Computed values

Compound	Case	Method	Remark	EFS − E(site⁰) − E(H2O, gas) [eV]
regular Ga-O bond in the near-interface region of SiO2 on the polar surfaces of GaN	0.0 Å into the GaN from interface 1, the Ga face, (0001), of GaN against SiO2, total charge 0, reaction: Ga-O + H2O → Ga-OH + H-O	HISS	one path at one site in one model; the end is hardly a minimum; not checked against measurements	-1.27